First-principles data

Crystal, Space group, Case, Functional, Computed bandgap energy [eV]
GeSn₄C, "Imm2, no. 44", -, r2SCAN+D3(BJ), 0.0
TiSi₃O₈, "P3m1, no. 156", +1.2% uniaxial strain along [1-100], PBEsol, 4.3